Simulation summary

Formula & Symmetry & Theory & D(E_F) [per eV per atom] \\
\hline
Rh₂FeSe₄ & Cm, No. 8 & r²SCAN & 0.23 \\
Am₄O₃Br₄ & Pmm2, No. 25 & r2SCAN+rVV10 & 0.63 \\
Sc6Ni2Ru & Immm & r²SCAN & 0.78 \\
PtRh₂Ti₃ & P4/mmm, No. 123 & r²SCAN & 0.89 \\